Computed values

Q: What does r2SCAN molecular dynamics give for one impact of a neutral 25 eV Xe atom on amorphous SiO2 grafted with 4.1 Si-CH3 per nm² (θi = 0°, impact parameters 0.98 Å to H (1.2 Å above the top) and 1.54 Å to H (1.4 Å above the top), T = 0 K, depth zero at the host's topmost atom and positive inward) (remark: one trajectory, not a mean; a learned potential made the glass)?
A: The projectile dNN (t = 1.3 fs) is 3.34 Å, the projectile dNN (t = 11.8 fs) is 2.75 Å, the projectile dNN (t = 22.3 fs) is 2.33 Å, the projectile dNN (t = 34.3 fs) is 2.21 Å, the projectile dNN (t = 46.3 fs) is 2.07 Å and the projectile dNN (t = 61.3 fs) is 2.10 Å.

Task: estimate the r2SCAN molecular dynamics result for one impact of a neutral 5 eV Cl atom on clean (111) surface of copper (incidence: normal, impact parameters: 0.71 Å and 1.90 Å (two first-layer Cu atoms), slab temperature: 0 K, depth origin: topmost host atom, positive downward) (remark: one trajectory, not a mean).
Answer: projectile dNN (t = 70.9 fs) 2.33 Å, projectile dNN (t = 87.8 fs) 2.67 Å, projectile dNN (t = 166.3 fs) 2.14 Å, projectile dNN (t = 261.7 fs) 2.04 Å, projectile dNN (t = 382.4 fs) 2.07 Å and projectile dNN (t = 495.4 fs) 2.33 Å

Q: What does r2SCAN molecular dynamics give for one impact of a neutral 25 eV F atom on clean (100) surface of silicon with buckled dimers in a p(2×2) arrangement (0° off-normal, 0 K slab, initial line of flight 1.79 Å from Si in the top layer and 0.84 Å from Si at z = 1.4 Å, depth z positive into the slab from the outermost host atom) (remark: one trajectory, not a mean)?
A: The projectile dNN (t = 22.6 fs) is 1.22 Å, the projectile dNN (t = 24 fs) is 1.27 Å, the projectile dNN (t = 62.9 fs) is 1.88 Å, the projectile dNN (t = 183.7 fs) is 1.73 Å, the projectile dNN (t = 401.8 fs) is 1.86 Å and the projectile dNN (t = 560.2 fs) is 1.57 Å.

Q: What does r2SCAN molecular dynamics give for one impact of a neutral 50 eV Ar atom on (100) face of TiN with no adsorbed species (incident perpendicular to a 0 K slab, targeted 0.1 Å from the middle of the widest opening between the top atoms, undeflected path passing 1.40 Å from one top N atom and 1.58 Å from another, depths positive below and negative above the uppermost host atom) (remark: one trajectory, not a mean)?
A: The projectile dNN (t = 0.8 fs) is 4.07 Å, the projectile dNN (t = 5 fs) is 3.47 Å, the projectile dNN (t = 9.2 fs) is 2.89 Å, the projectile dNN (t = 13.4 fs) is 2.35 Å, the projectile dNN (t = 17.8 fs) is 1.92 Å and the projectile dNN (t = 22.8 fs) is 1.69 Å.

Q: What does r2SCAN molecular dynamics give for one impact of a neutral 25 eV Ar atom on reconstructed β-Si3N4(0001) without any termination (incident normally, aim point 0.1 Å from the uppermost atom, N, path passing top-level N at 0.10 Å and Si 0.6 Å below the top at 1.47 Å, slab at 0 K, depth is distance below the host's highest atom, negative above it) (remark: one trajectory, not a mean)?
A: The projectile dNN (t = 1.2 fs) is 3.37 Å, the projectile dNN (t = 7.1 fs) is 2.72 Å, the projectile dNN (t = 13.1 fs) is 2.10 Å, the projectile dNN (t = 19.7 fs) is 1.66 Å, the projectile dNN (t = 23 fs) is 1.64 Å and the projectile dNN (t = 31.3 fs) is 2.18 Å.

Task: estimate the r2SCAN molecular dynamics result for one impact of a neutral 25 eV Ar atom on W(110) surface, bare before 7.1 Cl per nm² were added (incident along the normal, aimed at a point 0.1 Å from the highest atom, which is Cl, on a line that passes 0.08 Å from Cl 1.9 Å above the top and 1.30 Å from W 0.1 Å below the top, slab at 0 K, depths below the host's highest atom, negative above it) (remark: one trajectory, not a mean).
Answer: projectile dNN (t = 78.7 fs) 2.56 Å, projectile dNN (t = 104.5 fs) 3.11 Å, projectile dNN (t = 125.9 fs) 3.71 Å, projectile dNN (t = 148.3 fs) 3.75 Å, projectile dNN (t = 170.6 fs) 3.88 Å and projectile dNN (t = 192.9 fs) 4.11 Å

Task: estimate the r2SCAN molecular dynamics result for one impact of a neutral 35 eV Ar atom on rearranged amorphous Al2O3 with F (incident along the surface normal, aim point 0.1 Å from the topmost Al, trajectory 0.84 Å from F (1.3 Å above the top) and 0.10 Å from a top Al, T = 0 K, depth measured down from the topmost host atom (negative above)) (remark: one trajectory, not a mean; a learned potential made the glass).
Answer: projectile dNN (t = 1 fs) 3.23 Å, projectile dNN (t = 6 fs) 2.61 Å, projectile dNN (t = 11 fs) 2.02 Å, projectile dNN (t = 16.1 fs) 1.60 Å, projectile dNN (t = 18.2 fs) 1.56 Å and projectile dNN (t = 22.9 fs) 1.83 Å